DFT results

1. NaCuF5 (No. 4): r²SCAN theoretical minimum direct band gap 0.99 eV
2. PrMo2Si2C (No. 123): PBE B_0 171 GPa
3. VReB (No. 63): r²SCAN mean atomic volume 11 Å³ per atom
4. GaCr3Se6 (P31m): PBE mean atomic volume 23 Å³ per atom
5. tribarium tungstate (No. 14): r²SCAN B_0 104 GPa
6. NaIn2CrF6 (Fm-3m): PBE highest magnetic moment on any atom 2.38 μ_B, saturation magnetisation μ_0M_s 0.22 T, energetic preference for ferromagnetism over the lowest-lying alternative ordering 0.0 meV per magnetic atom
7. Cs4P2O7 (No. 8): r²SCAN E_f -2.4 eV atom⁻¹
8. LiLuGeO4 (No. 74): r²SCAN E_f -2.6 eV atom⁻¹